DFT results

Q: What does DFT (r2SCAN) give for triclinic SnZnCu2Te3Se (P1)?
A: The shear modulus is 25 GPa and the Young's modulus is 65 GPa.

Q: What does r²SCAN+rVV10, harmonic give for CuAu2SbTe4 (I-42m) (element: Te)?
A: The lowest optical phonon at Γ (negative if imaginary) by r2SCAN is 29 cm⁻¹, the highest phonon at Γ without the LO shift by r2SCAN is 175 cm⁻¹, the lowest phonon among the waves that double the cell (negative if imaginary) by r2SCAN is 17 cm⁻¹, the most imaginary phonon (negative, or 0 if there is none) by r2SCAN is 0 cm⁻¹, the top of the phonon spectrum by r2SCAN is 180 cm⁻¹ and the mean phonon frequency by r2SCAN is 100 cm⁻¹.

Task: estimate the DFT (r2SCAN) result for tetragonal Ag2ZnSnS4 (silver zinc tin sulfide) (I-42m).
Answer: net magnetic moment 0.00 μB per atom

Q: What does HSEsol, of the electrons alone, at long wavelengths give for tetragonal TlCl2 (I4_1/a)?
A: The birefringence is 0.012 and the refractive index is 1.869.

Task: estimate the hybrid DFT (HSE06) result for CaLa2O4 (Cmce).
Answer: calculated least direct gap 4.99 eV, density 5.46 g/cm³ and energy above competing phases 171 meV/atom

Task: estimate the r²SCAN+rVV10 result for BaSn3S4 (Pm).
Answer: bulk modulus 39 GPa

Q: What does DFT (r2SCAN) give for a (110)-oriented surface of tetragonal SnMgGd (I4/mmm)?
A: The work function is 3.83 eV.

Task: estimate the r²SCAN+rVV10 result for rhombohedral NaGe3SbTe5 (R3m).
Answer: net magnetic moment 0.00 μB per atom

Task: estimate the DFT (r2SCAN) result for monoclinic In5Hg4Te (C2/m).
Answer: formation energy -0.08 eV per atom

Task: estimate the DFT (r2SCAN) result for orthorhombic Bi3Ag (Imm2).
Answer: net magnetic moment 0.00 μB per atom

Q: What does DFT (r2SCAN) give for ZnAl5O8 (F-43m)?
A: The resistivity times mean free path is 33.4 10⁻¹⁶ Ω m², the resistivity times mean free path, along the best axis is 33.4 10⁻¹⁶ Ω m², the resistivity times mean free path, along the worst axis is 33.4 10⁻¹⁶ Ω m² and the spin polarisation of the current, negative for the minority spin is 0.00 %.

Task: estimate the r²SCAN+rVV10 result for tetragonal ZnHgCa2S4 (I-42m).
Answer: bulk modulus 54 GPa

Q: What does derived from AMSET without the carriers' screening of phonons (r²SCAN's bands fitted to HSE06's, with spin-orbit coupling), and from the phonons' Boltzmann equation (r²SCAN) give for Cu2Al2Se3S (C2)?
A: The peak figure of merit with holes at 600 K for the lattice scaled from 300 K is 0.23.

Task: estimate the phonons alone in r²SCAN, at 300 K result for orthorhombic ordered Mg0.5Zn0.5Ga (Pnma).
Answer: mean free path of electrons at 300 K in r2SCAN 8.8 nm

Q: What does r²SCAN+rVV10 give for orthorhombic CdC6O2N10H8 (Fdd2)?
A: The density is 2.12 g/cm³, the energy above competing phases is 204 meV/atom and the cohesive energy is 4.60 eV/atom.

Task: estimate the r²SCAN+U result for orthorhombic RaCuAsO4F (P2_12_12_1) (remark: the magnetic order is undecided).
Answer: net magnetic moment 0.12 μB per atom